Simulation summary

transfer of one hydrogen atom from HCOOH* to the surface, leaving COOH*, on Ir(211) initially covered with 1.6 Cp rings/nm², 1.82 nm² cell by RPBE//rev-vdW-DF2 (remark: any barrier to entering the layer is left out) => transition-state energy referenced to the vapor-phase reactant -0.12 eV
the reaction MoOCl4* → MoOCl3* + Cl* on Si-terminated Mo3Si(110) precovered with 14.8 O per nm², 1.35 nm² cell by optB88-vdW//rev-vdW-DF2 (remark: the same calculation in rev-vdW-DF2 missed its lab check on clean surfaces' barriers; the layer has a lower arrangement that the search missed; the surface itself rearranges; the layer rearranges into a higher form than its reference, and a lower one may exist; any barrier to entering the layer is left out) => transition-state energy referenced to the vapor-phase reactant -0.17 eV
the reaction Mo((CH3)3CN)2(N(CH3)2)2* → Mo((CH3)3CN)2(CH3NCH2)(N(CH3)2)* + H* on Mo(110) precovered with 14.3 Si per nm², 1.75 nm² cell by r2SCAN+rVV10//rev-vdW-DF2 (remark: the same calculation in rev-vdW-DF2 missed its lab check on clean surfaces' barriers) => transition-state energy referenced to the vapor-phase reactant -0.70 eV
HCOOH(ads) → COOH(ads) + H(ads) on Ru(101̄5) at a CO precoverage of 8.9 nm⁻², 1.35 nm² cell by RPBE//rev-vdW-DF2 (remark: the barrier may be too high, as the path starts above the reactants' lowest state; the layer rearranges into a higher form than its reference, and a lower one may exist; the search may have missed a lower arrangement of the layer; any barrier to entering the layer is left out) => transition-state energy referenced to the vapor-phase reactant 1.00 eV
the reaction AlCl3* → AlCl2* + Cl* on Al-terminated Al3Ti(110) precovered with 8.6 Br per nm², 1.4 nm² cell by rev-vdW-DF2 (remark: this method missed its lab check on clean surfaces' barriers; the layer has a lower arrangement that the search missed; the surface itself rearranges; the layer rearranges into a higher form than its reference, and a lower one may exist; may include a further rebuilding of the surface; only an estimate, as no saddle converged) => transition-state energy referenced to the vapor-phase reactant 0.36 eV
adsorbed Si₃H₈ → adsorbed SiH₃SiH₂SiH₂ + adsorbed H on Co/Si-terminated CoSi(100) bearing 0.6 iPr-dad ligands per nm², 1.56 nm² cell, iPr-dad: 1,4-diisopropyl-1,4-diazabutadiene by rev-vdW-DF2 (remark: this method missed its lab check on clean surfaces' barriers) => transition-state energy referenced to the vapor-phase reactant -3.15 eV
reaction Sc(N(CH3)2)3* → Sc(N(CH3)2)2* + N(CH3)2* on Al/Sc-terminated Al3Sc(111) precovered with 10.3 H per nm², 2.03 nm² cell by r2SCAN+rVV10//rev-vdW-DF2 (remark: the same calculation in rev-vdW-DF2 missed its lab check on clean surfaces' barriers) => transition-state energy referenced to the vapor-phase reactant -1.20 eV, change in apparent activation energy relative to the clean surface, both measured from the gas phase 0.99 eV
conversion of the ring species cyclo[CH₂CH₂CH₂CH₂CH₂]* to cyclo[CH₂CH₂CH₂CH₂CH]* with release of H* onto Co/Si-terminated CoSi₂(110) by RPBE//rev-vdW-DF2 => transition-state energy referenced to the vapor-phase reactant 1.41 eV
formation of RhCl₂* and Cl* from RhCl₃* on the Al/Rh-terminated RhAl(110) slab at an initial coverage of 15.8 Rh* per nm², 1.01 nm² cell by RPBE//rev-vdW-DF2 (remark: the surface itself rearranges) => transition-state energy referenced to the vapor-phase reactant -3.37 eV
formation of AlCl₂* and Cl* from AlCl₃* on the Al/Ir-terminated IrAl(110) slab with F preadsorbed at an areal density of 9.8 nm⁻², 1.02 nm² cell by rev-vdW-DF2 (remark: this method missed its lab check on clean surfaces' barriers; the layer has a lower arrangement that the search missed; the surface itself rearranges; counts from the reactant's rearranged layer; the search may have missed a lower arrangement of the layer; may include a further rebuilding of the surface; any barrier to entering the layer is left out) => transition-state energy referenced to the vapor-phase reactant -2.23 eV
NbCl₅* → NbCl₄* + Cl* on Si-terminated NbSi₂(101̄2) with 7.8 Cl nm⁻² preadsorbed, 1.53 nm² cell by optB88-vdW//rev-vdW-DF2 (remark: the same calculation in rev-vdW-DF2 missed its lab check on clean surfaces' barriers; the layer has a lower arrangement that the search missed; the saddle has no imaginary mode on a rigid slab; the surface itself rearranges; the layer rearranges into a higher form than its reference, and a lower one may exist) => transition-state energy referenced to the vapor-phase reactant 1.98 eV
reaction Rh(hfac)(CO)2* → Rh(CO)2* + hfac* on Rh(111) precovered with 10.2 Si per nm², 1.57 nm² cell, hfac: hexafluoroacetylacetonate by RPBE//rev-vdW-DF2 => transition-state energy referenced to the vapor-phase reactant -0.89 eV
reaction CO* → C* + O* on Si-terminated tetragonal WSi2(112) precovered with 9.6 CO per nm², 1.24 nm² cell by rev-vdW-DF2 (remark: this method missed its lab check on clean surfaces' barriers; the layer has a lower arrangement that the search missed; the surface itself rearranges; the search may have missed a lower arrangement of the layer; may include a further rebuilding of the surface; the layer is metastable) => transition-state energy referenced to the vapor-phase reactant 0.49 eV, change in apparent activation energy relative to the clean surface, both measured from the gas phase 0.47 eV
reaction Cu(hfac)(vtms)* → Cu(vtms)* + hfac* on Al-terminated θ-CuAl2(001) precovered with 13.7 H per nm², 1.83 nm² cell, hfac: hexafluoroacetylacetonate, vtms: vinyltrimethylsilane, SiC5H12 by optB88-vdW//rev-vdW-DF2 (remark: the same calculation in rev-vdW-DF2 missed its lab check on clean surfaces' barriers; the surface itself rearranges; the layer rearranges into a higher form than its reference, and a lower one may exist; may include a further rebuilding of the surface) => transition-state energy referenced to the vapor-phase reactant -3.11 eV
SiBrI₃(ads) → SiBrI₂(ads) + I(ads) on C54-TiSi₂(131) (Si/Ti termination, a < b < c) by RPBE//rev-vdW-DF2 (remark: it probably has a faster way to split; an earlier saddle may be higher; a reactant or product has no intact minimum; further bonds break past the saddle) => transition-state energy referenced to the vapor-phase reactant -1.31 eV
Si₃H₈* → SiH₃SiH₂SiH₂* + H* on Ni/Si-terminated NiSi(111) with 1.7 preadsorbed CH₂CHCH₂ per nm², 1.16 nm² cell by r2SCAN+rVV10//rev-vdW-DF2 (remark: the same calculation in rev-vdW-DF2 missed its lab check on clean surfaces' barriers; the saddle has no imaginary mode on a rigid slab; any barrier to entering the layer is left out; the saddle is mainly another motion than the bond's breaking) => transition-state energy referenced to the vapor-phase reactant -0.53 eV
reaction Al(CH3)3* → Al(CH3)2* + CH3* on Al-terminated γ-TiAl(110) precovered with 8.8 CH3 per nm², 1.37 nm² cell by r2SCAN+rVV10//rev-vdW-DF2 (remark: the same calculation in rev-vdW-DF2 missed its lab check on clean surfaces' barriers; the layer has a lower arrangement that the search missed; the saddle has no imaginary mode on a rigid slab; the surface itself rearranges; the layer rearranges into a higher form than its reference, and a lower one may exist; the search may have missed a lower arrangement of the layer; may include a further rebuilding of the surface; the layer is metastable; the slab's lower magnetic state isn't used) => transition-state energy referenced to the vapor-phase reactant 1.00 eV
the reaction Al(CH3)2Cl* → Al(CH3)2* + Cl* on Al-terminated RuAl(100) precovered with 6.5 CH3 per nm², 1.07 nm² cell by rev-vdW-DF2 (remark: this method missed its lab check on clean surfaces' barriers; the saddle has no imaginary mode on a rigid slab; the layer rearranges into a higher form than its reference, and a lower one may exist) => transition-state energy referenced to the vapor-phase reactant 0.57 eV